We ran HSE06+BSE on Cs1 F4 K1 O2 W1 (space group Cm) and found that its binding energy E_bind of the lowest momentum-direct exciton is 3.270 eV.